Computed values

With r²SCAN, we obtain for Rb2OsO2F4 (C2/m) a mean distance from Rb to its 12 nearest neighbours of 3.025 Å.